- C24H12Cl4N4O2S8 in P-1, No. 2, at 1 GPa: optB88-vdW mean density of states in a window of roughly ±0.4 eV centred on E_F 0.075 states/eV per atom
- C6H5FN2 in P-1, No. 2, at 3 GPa: r2SCAN+D3(BJ) (remark: doubtful) harmonic mean of the directional hole effective masses 4.140 m₀
- Ni3Cu2Zn3 in Immm, No. 71, +3% biaxial strain parallel to (001): r2SCAN meta-GGA theoretical band gap E_g 0.00 eV
- Mn2Fe3Al4 in P-3m1, No. 164: DFT (PBEsol) C12 105.8 GPa, C13 58.22 GPa, C33 383.9 GPa, C44 56.48 GPa, Poisson's ratio (Hill) 0.308, speed of sound (longitudinal, polycrystalline) 6.522 km s⁻¹
- SrS in Pm-3m, No. 221, at 4.5 GPa: DFT-LDA theoretical smallest valence-to-conduction band gap at the same k-point 1.636 eV [experimental value: SrS (phase not stated) at ambient pressure: smallest direct gap = 4.83 eV (2 K, at X)]
- GeAsSe in Pnna, No. 52, +2.25% biaxial strain parallel to (001): r2SCAN+D3(BJ) conduction-band effective mass 0.36 m₀
- Ruddlesden–Popper LaLiTiO4, at 9 GPa: HSE06 hybrid DFT theoretical smallest valence-to-conduction band gap at the same k-point 4.601 eV
- Li3CrH6 in C2/m: DFT (PBEsol) formation energy from the elements -0.23 eV atom⁻¹
- A15 V3Ir: MACE-MPA-0 (machine-learned potential) formation energy from the elements -0.49 eV atom⁻¹
- ordered Ta1.5Nb0.5O5 in Cm, No. 8: HSE06 hybrid DFT minimum first-shell distance around O 1.865 angstrom, d_max from O to its first coordination shell 2.197 angstrom
- CaS2 in Pa-3, No. 205: r2SCAN+D3(BJ) theoretical density 2.404 g/cm3, average nearest-neighbor distance ⟨d_NN⟩ 2.338 angstrom, a 6.603 angstrom, smallest separation between any calcium atom and another atom 2.829 angstrom
- ZrMoSi2C4 in P3m1, No. 156, P3m1 configuration, 30% heteroatomic pairs: AM05 (remark: doubtful: the average over energy may be far from the value at the Fermi level itself, and can even change the other way) mean density of states in a window of roughly ±0.4 eV centred on E_F 0.364 states/eV per atom